Simulation summary

At the rev-vdW-DF2 level, CH3C(CH2)OH(ads) on Cu(111) shows a d_min(C–Cu), adsorbate C to surface Cu of 2.31 angstrom, a length of the longest C-C bond within the adsorbed species of 1.49 angstrom and a carbon–oxygen bond length in the adsorbate of 1.35 angstrom.